## Zr(OH)3–OZr(OH)3 + H2O (aqueous Zr–O cleavage, ZrO2 cluster model), 1 further explicit water, in pure water, hydrolysis
ωB97M-V/SMD//B3LYP-D4 results
remark: this method missed its lab check; includes the metal's uptake of water; the metal may hold too few waters; forms with a further bridge, which can be much lower, were left out
electronic energy of the pre-reaction complex with respect to the separated reactants: -93.1 kJ mol⁻¹
ΔE‡ for Zr–O cleavage relative to separated reactants: -37.0 kJ mol⁻¹
electronic energy ΔE of the product complex referenced to the free reactants: -36.2 kJ mol⁻¹